At the r2SCAN level, Zr2Ga3 (space group Fdd2) shows an average Zr vibrational frequency ω_av of 163 1/cm and an average Ga vibrational frequency ω_av of 161 1/cm. According to r2SCAN+rVV10, ZnCdSe₂ (space group R3m) has an average Cd vibrational frequency ω_av of 105 1/cm, an average Zn vibrational frequency ω_av of 136 1/cm and an average Se vibrational frequency ω_av of 155 1/cm. At the r2SCAN level, TiSr₃Ge₂O₉ (space group P-3m1) shows an average Sr vibrational frequency ω_av of 145 1/cm, an average Ti vibrational frequency ω_av of 325 1/cm, an average Ge vibrational frequency ω_av of 276 1/cm and an average O vibrational frequency ω_av of 417 1/cm. According to r2SCAN+rVV10, CdHg₂TeSe₂ (space group Cmc2₁) has a mean vibrational frequency of 101 1/cm, a Debye temperature θ_D from the average phonon frequency of 194 K, a width of the widest forbidden frequency range between phonon bands of 24 1/cm, a phonon zero-point energy E_ZP of 18.8 meV atom⁻¹ and an isochoric specific heat capacity (298 K) of 0.182 J g⁻¹ K⁻¹. According to r2SCAN+rVV10, BaCaZnAs2 (space group Cmc21) has an average Ba vibrational frequency ω_av of 84 1/cm, an average Ca vibrational frequency ω_av of 187 1/cm, an average Zn vibrational frequency ω_av of 128 1/cm and an average As vibrational frequency ω_av of 144 1/cm. According to r2SCAN+rVV10, TlLiCs₂Cl₆ (space group Fm-3m) has an average Cs vibrational frequency ω_av of 56 1/cm, an average Li vibrational frequency ω_av of 199 1/cm, an average Tl vibrational frequency ω_av of 90 1/cm and an average Cl vibrational frequency ω_av of 136 1/cm. According to r2SCAN, NiLaSi (space group I4₁md) has an average La vibrational frequency ω_av of 96 1/cm, an average Ni vibrational frequency ω_av of 145 1/cm and an average Si vibrational frequency ω_av of 250 1/cm. According to r2SCAN, NdAsO₄ (space group I4₁/a) has an average Nd vibrational frequency ω_av of 143 1/cm, an average As vibrational frequency ω_av of 333 1/cm and an average O vibrational frequency ω_av of 463 1/cm.